First-principles data

formula; case; method; remark; O K-edge XANES onset energy at σ = 0.25 Mb [eV]; center of mass of the O K-edge XAS spectrum between 528 and 548 eV [eV]; O K-edge XANES peak energy (peak 1 of 2) [eV]; energy of the 2nd of 2 peaks in the O K-edge XANES [eV]
amorphous InGaZnO4 with a low mass density of 5.53 g cm⁻³; "O atom (of a hydroxyl; neighbours In at 2.15 Å (which has 6 O), In at 2.19 Å (6 O), In at 2.48 Å (6 O); H at 0.964 Å; 0.96 Å from the defect) at interstitial H (charge +1; as a hydroxyl; nearest metals In at 2.6 Å, Zn at 2.7 Å, In at 2.8 Å, Ga at 3.0 Å and In at 3.1 Å), broadening width 1 eV, energies corrected to reproduce the experimental peak in ZnO"; r²SCAN with a full core hole; "such values missed their lab check; a learned potential made the glass"; 532.93; 539.40; 534.9; 541.4